Compound, Space group, System, Method, Remark, Result
MoFe2Co2, P-1, -, DFT (r2SCAN), -, longitudinal speed of sound in a polycrystal 5.994 km/s; transverse speed of sound in a polycrystal 3.169 km/s; elastic Debye temperature 457.5 K
tetragonal intermetallic Ag3Cu, "P4/mmm, No. 123", "neutral V_Ag defect (site 1 of 4), periodic cell with 32 atoms", vdW-DF3-opt2, -, density of states within about 0.4 eV of the Fermi level 0.306 states/eV per atom
ZnSiO3, Ibam, "Pt substituting for Zn, 1 in 8", DFT-PBEsol, -, calculated widest gap near the Fermi level 2.128 eV; calculated gap between filled and empty levels 2.128 eV
monoclinic C2SiTa, "Cm, No. 8", "P_C defect (site 5 of 8), substituted fraction x = 1/24", DFT (r2SCAN), -, lattice constant a 5.562 Å; lattice constant b 3.222 Å; lattice constant c 22.34 Å; mean distance from the doped site to its 4 nearest neighbours 2.353 Å; change in volume per atom 1.760 %
rhombohedral C2Hf3N2Zr, "R3m, No. 160", "(11-20) surface plane, film thickness 8.1 Å", HISS, -, work function 2.93 eV
Ba4Sb3, I-43d, "Sr substituting for Ba, 1 in 16", DFT (LDA), doubtful: it includes the strain energy of another functional's geometry, substitution energy 0.07 eV
tetragonal vanadium nitride V8N, "P42/mnm, No. 136", "(1 0 0) surface plane, film thickness 4.3 Å", HISS, -, work function 4.56 eV
tetragonal GeRu2SiY, "I4mm, No. 107", "(1 0 0) surface plane, film thickness 8.3 Å", optB88-vdW, -, calculated band gap 0.00 eV
La2HfO5, C2/c, "Cl substituting for O (site 1 of 3), 10% Cl", DFT-PBEsol, -, net spin moment of the cell 1 μB; largest spin moment on one atom 0.077 μB
orthorhombic intermetallic LaZn2In, "Pmma, No. 51", "(0 0 1) surface plane, film thickness 23.0 Å", DFT (LDA), -, work function 3.73 eV
orthorhombic Cl5IRu2, "Amm2, No. 38", "neutral V_Ru defect, 32-site supercell, all Δμ = 0 relative to the elemental phases", rVV10, -, defect formation energy 1.32 eV
rhombohedral I2OTh, "R3m, No. 160", -, r²SCAN+D3(BJ), -, lattice constant a 4.034 Å; lattice constant c 24.65 Å; density 7.197 g/cm³; mean distance to the nearest neighbour 2.826 Å; mean spacing of the layers 8.216 Å